First-principles data

Within DFT (r2SCAN), tetragonal LaVO4 (I41/amd) is found to have a static εr of 12.